Simulation summary

Al1 Cl3 Ga2 S3 (Pc, monoclinic) by DFT (PBE) => density ρ 2.36 g cm⁻³, cohesive energy per atom 3.50 eV per atom
calcium aluminum selenide CaAl2Se4 (I422, tetragonal) by DFT (r2SCAN) => ε_elec from r2SCAN 5.45
CdSiAs2 (P-4m2) by hybrid DFT (HSE06) => computed direct gap E_g^dir 0.25 eV; vs measured: CdSiAs2 (chalcopyrite, I-42d): band gap 1.55 eV
copper zirconium titanium sulfide CuZrTi2S6 (R-3, rhombohedral) by DFT (r2SCAN) => volume 19 A^3/atom
WC (Pmma) by DFT (PBE) => density ρ 11.94 g cm⁻³, cohesive energy per atom 7.40 eV per atom, total DOS at the Fermi energy 0.39 per eV per atom; vs measured: WC (hexagonal, P-6m2): density 15.72 g/cm³, cohesive energy 8.31 eV per atom (atomization energy from thermochemical data at 298 K)
potassium magnesium phosphide KMg4P3 (R-3m, rhombohedral) by r2SCAN+rVV10 => density ρ 2.07 g cm⁻³, decomposition energy (negative if stable) 27 meV per atom, cohesive energy per atom 3.14 eV per atom
intermetallic TbMg2 (P63/mmc, hexagonal) by DFT (PBE) => shear elastic modulus 21 GPa, Young modulus 54 GPa
B2 O6 Pb1 Sn1 (R-3, rhombohedral) by r2SCAN+U => computed E_g 4.0 eV